Relaxed structures from a DFT study of Na on Sn's site next to Y on Sn's site in SnO (P4/nmm)

They can include metastable forms, forms that only their symmetry keeps from distorting, and reference structures, such as a clean host or a free molecule. Many lattices were held, and may come from another functional. Learned potentials proposed many of the starting structures, and made any amorphous part.

A supercell with the defect (1 Na, 60 O, 58 Sn and 1 Y atoms), relaxed in r2SCAN:
120
Lattice="-3.8079 -7.6159 9.8774 7.6159 3.8079 9.8774 -7.6159 11.4238 0" pbc="T T T"
Sn -2.855 4.724 1.141
Sn -6.652 8.523 1.095
Sn -0.975 -0.966 3.819
Sn -4.753 2.853 3.787
Sn -0.96 2.859 3.784
Sn -4.757 6.663 3.777
Sn -0.948 6.654 3.798
Sn -4.758 10.474 3.8
O 0.938 -0.949 4.929
O -0.965 0.941 4.921
O -2.855 2.857 4.949
O -4.76 4.762 4.935
O -0.962 4.763 4.948
O -6.685 6.654 4.932
O -2.861 6.668 4.942
O -4.761 8.576 4.933
O -0.972 -2.869 5.006
O -2.856 -0.954 5.005
O -4.756 0.94 4.959
O 2.887 0.961 4.992
O 0.941 2.856 4.954
O -0.936 8.545 4.974
O -2.829 10.493 4.97
Sn -2.799 12.411 6.021
Sn -2.849 0.964 6.116
Sn 0.938 0.954 6.115
Sn -6.651 4.758 6.109
Sn -2.86 4.766 6.1
Sn 0.946 4.752 6.122
Sn -6.654 8.571 6.11
Sn -2.858 8.557 6.121
Sn -2.863 -2.838 6.189
Sn -4.755 -0.954 8.736
Sn -0.936 -0.951 8.712
Sn 2.826 2.838 8.738
Sn -8.53 2.858 8.717
Sn -4.752 2.854 8.732
Sn -0.961 2.889 8.722
Sn 2.862 6.618 8.709
Sn -8.56 6.669 8.722
Sn -4.782 6.699 8.704
Sn -0.967 6.701 8.723
Sn -0.976 10.428 8.732
Sn -4.748 10.528 8.738
Y -0.939 14.248 8.784
O 4.741 2.985 9.719
O -0.796 12.314 9.74
O -8.555 0.94 9.832
O -0.959 0.963 9.832
O 2.706 0.98 9.821
O 6.741 4.794 9.833
O 4.789 6.626 9.846
O 0.955 6.665 9.839
O 2.9 8.509 9.836
O -2.863 10.347 9.78
O -2.83 -4.741 9.883
O -4.756 -2.858 9.888
O -0.948 -2.866 9.864
O -6.671 -0.968 9.879
O -2.845 -0.958 9.871
O 0.91 -0.964 9.899
O -4.755 0.94 9.894
O -10.399 2.88 9.852
O -6.656 2.851 9.89
O -2.859 2.866 9.893
O 0.885 2.924 9.905
O -8.543 4.771 9.87
O -4.763 4.768 9.853
O -0.998 4.819 9.868
O 2.811 4.778 9.917
O -6.676 6.659 9.87
O -2.895 6.709 9.85
O -0.922 8.543 9.941
O -4.829 8.575 9.861
O 1.022 10.39 9.887
Na 4.756 0.949 10.868
Sn -2.828 -6.659 11.016
Sn -2.838 -2.851 11.034
Sn 0.944 -2.843 11.023
Sn -6.674 0.935 11.029
Sn -2.833 0.95 11.023
Sn 0.942 0.97 11.012
Sn 4.759 4.728 10.977
Sn -6.653 4.771 11.023
Sn -2.875 4.801 11.013
Sn 0.925 4.789 11.035
Sn 0.983 8.536 11.029
Sn -2.891 8.605 11.004
Sn -4.763 6.661 13.489
Sn -0.937 6.672 13.642
Sn -0.977 -4.764 13.657
Sn -0.946 -0.964 13.674
Sn 2.862 -0.891 13.683
Sn -4.748 2.809 13.657
Sn -0.966 2.868 13.681
Sn 2.857 2.859 13.714
Sn -0.982 10.477 13.729
O -4.753 4.758 14.681
O -6.634 6.651 14.699
O -2.892 6.67 14.688
O -4.763 8.572 14.659
O -2.837 -0.981 14.817
O -0.95 0.95 14.801
O 0.934 2.881 14.822
O 0.954 6.667 14.828
O -0.903 -2.886 14.865
O 0.982 -0.97 14.856
O 4.721 -0.971 14.925
O 2.843 0.982 14.904
O -2.869 2.879 14.88
O -0.998 4.796 14.863
O -1.004 8.563 14.865
Sn 1.01 -2.91 15.898
Sn -2.917 4.813 15.901
Sn -2.93 8.508 15.907
Sn -2.847 0.93 16.001
Sn 0.93 0.964 16.005
Sn 0.944 4.775 15.995
Sn 2.883 -0.937 18.598
Sn -0.943 2.819 18.588
